Calculated properties

Within r²SCAN, Na2CaGeCl6 (R3) (-0.75% biaxial strain in the (0001) plane) is found to have a lattice constant a of 6.875 Å, a lattice constant c of 18.71 Å, a density of 2.416 g/cm³, a mean distance to the nearest neighbour of 2.697 Å, a shortest distance from Cl to its first shell of neighbours of 2.669 Å and a longest distance from Cl to its first shell of neighbours of 2.859 Å.